Simulation summary

A Si atom (in H6NSi2; bonded to 3 H and N; one of 2 alike) of reacted trisilylamine (split into H6NSi2 (on Si) and SiH3 (on O)) on dried non-crystalline SiO₂ with strained, surface-exposed Si and free OH at an areal density of 1.4 nm⁻² (at a coverage of 0.69/nm²) was studied in HSE06 ΔSCF on r2SCAN+rVV10 geometries (remark: its lab check passed, but had no case like this; one small patch, and a learned potential made the glass; the surface is metastable, as it has a lower form; other products may be lower), where its Si 2p3/2 binding energy (referenced to the vacuum level of the adsorbate-free surface, calibrated to one measured line) equals 106.96 eV and its Si 2p3/2 CLS relative to the substrate component equals -1.89 eV.
The O–N complex (Oᵢ–Nᵢ) in silicon (charge 0, spin 1/2, about Cs symmetry, nucleus: Si with 1 N at 1.75 Å and 3 Si at 2.32 to 2.42 Å, 2.72 Å from the atom with the most spin) was studied in PBEsol on HSE06 geometries (remark: this charge is never the stable one; the isotropic part lacks core polarization), where its isotropic HFCC of ²⁹Si equals -37.9 MHz and its axial component b of the ²⁹Si hyperfine tensor (A∥ = a + 2b) equals -1.12 MHz.
Within vdW-DF2, tBuOH adsorbed on bare NiSi(010), in the setting Pnma, whose b is the shortest axis (coverage 0.89 per nm², intact) (remark: the thin slab distorts; the surface is metastable, as it has a lower form) is found to have a shortest bond length between an O atom of the adsorbate and an Si atom of the surface of 1.94 Å.
Interstitial As in BN (F-43m) (charge +3, no free-carrier scattering, 1e20 defects/cm³, 300 K, relaxation-time approximation) was studied in HSE06 (partly with r2SCAN force constants) + T-matrix and Boltzmann transport (remark: the same calculation in r2SCAN missed its lab check on dopants that give free carriers; the defect's scattering is probably a little low), where its ν at 50% cumulative κL equals 4.6 THz and its phonon MFP Λ at κ_cum/κL = 50% equals 580 nm.